When iron at the silicon position (Fe_{Si}) in sinoite (Si₂ON₂) is calculated with HSE06, the closest iron–oxygen distance, charge state -2 is 1.87 angstrom and the Fe displacement from the ideal lattice site, charge state -2 is 0.17 angstrom. When the gas-phase dissociative electron attachment e⁻ + HfPh(OMe)3 → Hf(OMe)3⁻ + Ph is calculated with ωB97M-V//ωB97X-D3(BJ) (remark: not checked against measurements), the 0 K thermochemical limit for the reaction is 3.57 eV. When the second intermediate in the aqueous cleavage of the Si-O bond of Si(OPO(OH)2)(OSiH3)2-OSiH3 (a cluster model of SiO2) by water (3 further explicit waters, in pure water, associative path; at this point: adduct) is calculated with ωB97M-V/SMD//B3LYP-D4, the Si-O WBO (bond to leaving group) is 0.64, the q_IAO(central Si) is 1.87 e and the IAO partial charge of the leaving oxygen atom is -0.99 e. We ran ωB97M-V//ωB97X-D3(BJ) on the gas-phase dissociation AlMe2(dmae)⁺ → AlMe2⁺ + dmae (dmae: 2-dimethylaminoethoxo) (remark: not checked against measurements) and found that its fragmentation energy at 0 K is 3.92 eV. When the gas-phase reaction Ga(NMe2)(OiPr)2 → Ga(OiPr)2 + NMe2 is calculated with CCSD(T)//PBE0-D3(BJ) (remark: not checked against measurements), the bond dissociation energy at 298 K (as an enthalpy) is 320.4 kJ mol⁻¹. We ran r2SCAN+rVV10 on a surface Mo atom (bonded to H and 10 Mo, and to C of the adsorbate; level with the adsorbate-free surface's top heavy atom; one of 2 alike) beside intact adsorbed MgCp2 on bare Mo(110) surface (surface concentration Γ = 0.89 nm⁻²) (remark: partly dissociated, with a bond stretched by over 18%) and found that its bonded Mo–H distance is 2.02 angstrom, its smallest bonded Mo–Mo distance is 2.61 angstrom, its longest Mo–Mo bond length is 3.19 angstrom and its bond length between surface Mo and adsorbate C is 2.34 angstrom. We ran LAK on r2SCAN geometries on InP (F-43m) with Si on 1.56% of the In sites (3.1×10²⁰ cm⁻³) (periodic array of neutral dopants, at the undoped r2SCAN+rVV10 lattice, no spin-orbit coupling) (remark: the same calculation in HSE06 missed its lab check) and found that its optical band gap widening of the undoped host with the same number of electrons in the rigid-band model is 0.810 eV, its optical effective mass of the undoped host in the rigid-band approximation at the same electron concentration is 0.280 m_e and its rigid-band unscreened plasma energy of the pristine host at equal electron density is 1.23 eV. We ran harmonic transition-state theory on RPBE//rev-vdW-DF2 on surface decomposition of SiH₂I₂* to SiH₂I* + I* on the Si termination of NiSi₂(111) and found that its log10 of the backward rate constant in site⁻¹ s⁻¹ at 300 °C and unit coverages is 0.4 and its base-10 logarithm of the reactive sticking coefficient at 300 °C is -10.3.